DFT results

1. tBuNH2 adsorbed on fluorinated monoclinic HfO2(-111), with 18.3 F per nm², coverage 0.76 per nm², intact: rev-vdW-DF2//r²SCAN+rVV10 (remark: not checked against measurements; the surface is metastable, as it has a lower form; a bond of the surface opens) adsorption energy (negative if bound) -1.26 eV